First-principles data

CsSc16Te20 (space group P-6m2) was studied in r²SCAN+rVV10, where its shear modulus μ equals 12 GPa and its Young's modulus of elasticity equals 31 GPa.